Calculated properties

With HSE06 ΔSCF on r²SCAN+rVV10 geometries, we obtain for a surface O atom (bonded to 2 Hf, and to Zn of the adsorbate; 0.3 Å below the adsorbate-free surface's top heavy atom) beside intact adsorbed ZnEt2 on surface-fluorinated monoclinic HfO₂(001) bearing 7.6 bridging fluorine atoms per square nanometer (areal coverage of 0.95 per square nanometer) (remark: its lab check passed, but had no case like this; one of several forms of this termination; the surface is metastable, as it has a lower form) an E_B(O 1s) (adsorbate-free surface E_vac = 0, calibrated to one experimental line) of 535.92 eV and an O 1s CLS relative to the substrate component of -0.56 eV.